{"compound": "Y3Co7Cu2", "space_group": "R-3m, no. 166", "method": "DFT (r2SCAN)", "N(E) within ~0.4 eV of EF [states/eV per atom]": 0.622, "spin polarisation near the Fermi level [%]": -38.03, "maximum local spin moment [Bohr magnetons]": 1.636}
{"compound": "PtSe2", "space_group": "Pa-3, no. 205", "method": "SCAN", "N(E) within ~0.4 eV of EF [states/eV per atom]": 0.573}
{"compound": "TiVCr2N4", "space_group": "Pmmm, no. 47", "method": "DFT (r2SCAN)", "N(E) within ~0.4 eV of EF [states/eV per atom]": 0.492, "spin polarisation near the Fermi level [%]": 46.19, "maximum local spin moment [Bohr magnetons]": 2.792}
{"compound": "Ta2WMoSe8", "space_group": "P-6m2, no. 187", "system": "+1.6% [11-20] uniaxial strain", "method": "SOGGA", "N(E) within ~0.4 eV of EF [states/eV per atom]": 0.369}
{"compound": "VFe5S8", "space_group": "Pm", "system": "at 20 GPa", "method": "mBEEF", "N(E) within ~0.4 eV of EF [states/eV per atom]": 0.453}
{"compound": "Nb2Co3Zn2", "space_group": "R-3m", "system": "spins alternating (10-10) planes", "method": "HISS", "remark": "doubtful: the cells may be in different spin or electronic states, so their differences needn't come from the stated change", "N(E) within ~0.4 eV of EF [states/eV per atom]": 0.341, "maximum local spin moment [Bohr magnetons]": 1.905}
{"compound": "Ga5AlN2As4", "space_group": "Cm, no. 8", "system": "-1.5% [001] uniaxial strain", "method": "MS-B86bl", "remark": "doubtful: the average over energy may be far from the value at the Fermi level itself, and can even change the other way", "N(E) within ~0.4 eV of EF [states/eV per atom]": 0.031}
{"compound": "Ti5NbCu6", "space_group": "Immm, no. 71", "method": "vdW-DF3-opt2", "N(E) within ~0.4 eV of EF [states/eV per atom]": 1.016}